{"compound": "SrCa2As2", "space_group": "P-3m1", "method": "PBEsol+D3(BJ)", "remark": "doubtful: it includes the strain energy of another functional's geometry", "E_f [eV per atom]": -1.18}
{"compound": "Cu2Mg2Eu3P4", "space_group": "P-3m1, #164", "system": "in the Ba3Mg2Cu2P4 lattice", "method": "DFT (PBEsol)", "lowest zone-center optical phonon frequency (negative if imaginary) [cm^-1]": 40.65}
{"compound": "PtCs2Cl2Br2", "space_group": "Pmm2, #25", "method": "vdW-DF3-opt2", "remark": "doubtful", "hole conductivity effective mass (directional harmonic mean) [m_e]": 4.102}
{"compound": "Sc2PbGeO6", "space_group": "R3, #146", "method": "r2SCAN+rVV10", "calculated VBM–CBM gap [eV]": 2.74}
{"compound": "ordered In0.5Ga0.5Y2As3", "space_group": "Cm, #8", "method": "r2SCAN meta-GGA", "average volume per atom [A^3/atom]": 28.6}
{"compound": "In4NP3", "space_group": "R3m, #160", "system": "(0001)-plane biaxial strain: +2%", "method": "BLYP", "calculated VBM–CBM gap [eV]": 0.00}
{"compound": "ordered Mg0.4Hg0.6Se0.2Te0.8", "space_group": "R3m, #160", "method": "r2SCAN meta-GGA", "mass per unit volume [g/cc]": 6.129, "nearest-neighbor distance averaged over all atoms [angstrom]": 2.769, "a [angstrom]": 4.576, "lattice parameter c [angstrom]": 55.57, "average Se-site bond length (4 nearest neighbors) [angstrom]": 2.732}
{"compound": "Al3CuAgPt", "space_group": "Pmm2, #25", "method": "DFT (PBEsol)", "average volume per atom [A^3/atom]": 16.9}
{"compound": "NaScAg2Cl6", "space_group": "R3", "system": "+0.75% biaxial strain in the (0001) plane", "method": "DFT-LDA", "strain-induced change in total energy [meV per atom]": 0.352, "average of the two in-plane principal stresses (tension taken as positive) [GPa]": 0.343}
{"compound": "lithium azide (LiN3)", "space_group": "R-3m, #166", "method": "HSEsol", "average volume per atom [A^3/atom]": 10.7}
{"compound": "Ga2Ca3O6", "space_group": "I4/mmm, #139", "system": "at 6 GPa", "method": "GW (G₀W₀@r2SCAN)", "calculated VBM–CBM gap [eV]": 3.81}
{"compound": "Ni6Zr2HfSc3", "space_group": "C2/m, #12", "method": "HSE06 hybrid DFT", "DOS within ~0.4 eV of EF [states/eV per atom]": 0.540}